Computed values

RuAl (Pm-3m), free-standing 1.9 nm thick (110) film, 9 atomic layers, with 7.9 F atoms/nm² adsorbed in an ordered layer on the top face | DFT (r2SCAN) (remark: this method missed its lab check on elements' work functions) | WF (avg. of top and bottom faces) 4.88 eV
W (Im-3m), free-standing (110) slab, 4.04 nm thick,, 18 monolayers | PBEsol on rescaled r2SCAN geometries (remark: this method missed its lab check on elements' work functions) | electron work function 4.89 eV
pseudomorphic Os on Zn(0001), 1 monolayer | r2SCAN+rVV10 | E_vac − E_F 5.69 eV | shortest distance between the first layer and substrate Zn atoms 2.66 angstrom | atoms-in-molecules (AIM) charge per atom of the first layer -0.20 e | surface-layer spin moment per atom, magnitude, from Hirshfeld analysis 0.00 Bohr magnetons | d-band centre of the outermost atomic layer, referenced to the Fermi energy -1.79 eV
pseudomorphic Ru/fcc-Co(110), 3 ML coverage | r2SCAN+rVV10 | E_vac − E_F 4.71 eV | shortest distance between the first layer and substrate Co atoms 2.56 angstrom | atoms-in-molecules (AIM) charge per atom of the first layer -0.11 e | surface-layer spin moment per atom, magnitude, from Hirshfeld analysis 0.12 Bohr magnetons | d-band centre of the outermost atomic layer, referenced to the Fermi energy -1.68 eV
Al(110) + 13.3 S/nm² (adsorbed on the bare surface), periodic surface cell, 0.90 nm² in area | r2SCAN+rVV10 (remark: a rebuilt layer, which a real surface needn't reach; this method missed its lab check on level shifts) | φ 4.63 eV | work-function difference, modified minus unmodified surface 0.45 eV
RhSi (Pnma), free-standing (001) slab, 0.32 nm thick,, 4-atomic-layer slab, Si-terminated on both sides, unrelaxed spacing of 0.93 Å to the subsurface Rh layer | DFT (r2SCAN) (remark: this method missed its lab check on elements' work functions; the relaxation wasn't fully converged; magnetic here, unlike the bulk, perhaps spuriously) | electron work function 4.78 eV
an adlayer of atomic P on Si-terminated IrSi(011) (axes b < a < c), 1.57 nm² cell | rev-vdW-DF2 | surface work function at 10.2 adsorbates/nm² 4.91 eV | mean Bader partial charge summed over each adsorbate, at 10.2 adsorbates per square nanometer -0.12 e | surface work function at 10.8 adsorbates/nm² 4.96 eV | mean Bader partial charge summed over each adsorbate, at 10.8 adsorbates per square nanometer -0.12 e | surface work function at 15.3 adsorbates/nm² 4.93 eV | mean Bader partial charge summed over each adsorbate, at 15.3 adsorbates per square nanometer -0.10 e
Mo(110) slab with a BH adsorbate layer, slab area 1.12 × 10⁻¹⁴ cm² per cell | rev-vdW-DF2 | surface work function at 10.7 adsorbates/nm² 5.40 eV | mean Bader partial charge summed over each adsorbate, at 10.7 adsorbates per square nanometer -0.36 e | surface work function at 14.3 adsorbates/nm² 5.25 eV | mean Bader partial charge summed over each adsorbate, at 14.3 adsorbates per square nanometer -0.35 e | surface work function at 16.9 adsorbates/nm² 5.17 eV | mean Bader partial charge summed over each adsorbate, at 16.9 adsorbates per square nanometer -0.30 e
NiSi2 (Fm-3m), freestanding NW (wire axis ∥ [110], D = 0.63 nm), modeled as a periodic Ni3Si6 cell of 9 atoms | PBEsol on rescaled r2SCAN geometries (remark: this method missed its lab check on elements' work functions) | electron work function 4.87 eV
cyclohexa-1,3-diene on the Ir(111) surface, 1.61 nm² cell, chd: 1,3-cyclohexadiene | rev-vdW-DF2 (remark: a forced packing, past saturation) | surface work function at 3.1 adsorbates/nm² 3.90 eV | mean Bader partial charge summed over each adsorbate, at 3.1 adsorbates per square nanometer -0.22 e | surface work function at 5.0 adsorbates/nm² 3.75 eV | mean Bader partial charge summed over each adsorbate, at 5.0 adsorbates per square nanometer -0.23 e
Sb adatom on free-standing graphene with a 21.8° tilt grain boundary of pentagon-heptagon pairs, relaxed adsorbed position, 96 atoms per periodic cell of the sheet | r2SCAN+rVV10 | φ on the metal-atom side 4.46 eV
Co(0001) slab with a SiH adsorbate layer, slab area 0.85 × 10⁻¹⁴ cm² per cell | rev-vdW-DF2 (remark: lies above a mixture of thinner and denser layers in rev-vdW-DF2) | surface work function at 4.7 adsorbates/nm² 4.57 eV | mean Bader partial charge summed over each adsorbate, at 4.7 adsorbates per square nanometer 0.36 e | surface work function at 7.1 adsorbates/nm² 4.39 eV | mean Bader partial charge summed over each adsorbate, at 7.1 adsorbates per square nanometer 0.35 e | surface work function at 10.6 adsorbates/nm² 4.31 eV | mean Bader partial charge summed over each adsorbate, at 10.6 adsorbates per square nanometer 0.30 e
an adlayer of atomic Sc on Al/Sc-terminated Al3Sc(111), 1.16 nm² cell | rev-vdW-DF2 | surface work function at 11.2 adsorbates/nm² 3.78 eV | surface work function at 13.8 adsorbates/nm² 3.94 eV
clean (0001) surface of ruthenium, inhibitor layer of methanethiol (bound by MeSH → CH3S* + ½ H2), 1.57 nm² supercell, coverage of 0.6 molecules/nm² | r2SCAN+rVV10 | E_vac − E_F 4.60 eV
Si-terminated hexagonal MoSi2(10-11) with an adsorbed layer of C6H6, slab area 1.07 × 10⁻¹⁴ cm² per cell | rev-vdW-DF2 (remark: a forced packing, past saturation) | surface work function at 2.8 adsorbates/nm² 4.15 eV | mean Bader partial charge summed over each adsorbate, at 2.8 adsorbates per square nanometer -1.00 e
Al3Ti (I4/mmm), free-standing 0.79 nm thick (101) film, D022 structure, 9 atomic layers, both faces Al-terminated and cut 0.87 Å above the next Al layer | PBEsol on rescaled r2SCAN geometries (remark: this method missed its lab check on elements' work functions) | electron work function 4.03 eV
pseudomorphic Au overlayer on Pt(110), 3 ML coverage | r2SCAN+rVV10 (remark: the program warned about an electronic state; the slab's magnetism may be an artefact) | E_vac − E_F 5.10 eV | shortest distance between the first layer and substrate Pt atoms 2.82 angstrom | atoms-in-molecules (AIM) charge per atom of the first layer 0.03 e | surface-layer spin moment per atom, magnitude, from Hirshfeld analysis 0.00 Bohr magnetons | d-band centre of the outermost atomic layer, referenced to the Fermi energy -3.48 eV
pseudomorphic Ni overlayer on Pt(111), 2 ML coverage | r2SCAN+rVV10 (remark: the slab's magnetism may be an artefact) | E_vac − E_F 4.20 eV | shortest distance between the first layer and substrate Pt atoms 2.58 angstrom | atoms-in-molecules (AIM) charge per atom of the first layer 0.31 e | surface-layer spin moment per atom, magnitude, from Hirshfeld analysis 0.86 Bohr magnetons | d-band centre of the outermost atomic layer, referenced to the Fermi energy -1.52 eV
layer of SiCl adsorbed on the silicon-terminated (210) face of HfSi (indexed with b < c < a), slab area 1.07 × 10⁻¹⁴ cm² per cell | rev-vdW-DF2 (remark: at best metastable in rev-vdW-DF2) | surface work function at 1.9 adsorbates/nm² 4.67 eV | mean Bader partial charge summed over each adsorbate, at 1.9 adsorbates per square nanometer -0.44 e | surface work function at 2.8 adsorbates/nm² 4.80 eV | mean Bader partial charge summed over each adsorbate, at 2.8 adsorbates per square nanometer -0.44 e
pseudomorphic Pb overlayer on Mo(100), 1 ML | r2SCAN+rVV10 (remark: the slab's magnetism may be an artefact) | E_vac − E_F 4.60 eV | shortest distance between the first layer and substrate Mo atoms 3.12 angstrom | atoms-in-molecules (AIM) charge per atom of the first layer -0.06 e | surface-layer spin moment per atom, magnitude, from Hirshfeld analysis 0.01 Bohr magnetons
CHC adsorbed on Co/Si-terminated CoSi2(110), slab area 1.21 × 10⁻¹⁴ cm² per cell | rev-vdW-DF2 (remark: the surface itself rearranges) | surface work function at 13.2 adsorbates/nm² 3.03 eV | mean Bader partial charge summed over each adsorbate, at 13.2 adsorbates per square nanometer -1.33 e
NH3 adsorbed on Ni/Si-terminated NiSi(111), slab area 1.16 × 10⁻¹⁴ cm² per cell | rev-vdW-DF2 | surface work function at 0.9 adsorbates/nm² 3.96 eV | mean Bader partial charge summed over each adsorbate, at 0.9 adsorbates per square nanometer 0.00 e
pseudomorphically strained Nb thin film on an adsorbate-free MgO(100) substrate, 1 ML | r2SCAN+rVV10 | E_vac − E_F 4.60 eV | shortest distance between the first layer and substrate O atoms 2.23 angstrom | atoms-in-molecules (AIM) charge per atom of the first layer -0.05 e | surface-layer spin moment per atom, magnitude, from Hirshfeld analysis 0.49 Bohr magnetons | d-band centre of the outermost atomic layer, referenced to the Fermi energy 0.64 eV
NO adsorbed on Hf/N-terminated HfN(100), slab area 1.03 × 10⁻¹⁴ cm² per cell | rev-vdW-DF2 | surface work function at 3.9 adsorbates/nm² 5.74 eV | mean Bader partial charge summed over each adsorbate, at 3.9 adsorbates per square nanometer -1.21 e | surface work function at 4.9 adsorbates/nm² 6.00 eV | mean Bader partial charge summed over each adsorbate, at 4.9 adsorbates per square nanometer -1.11 e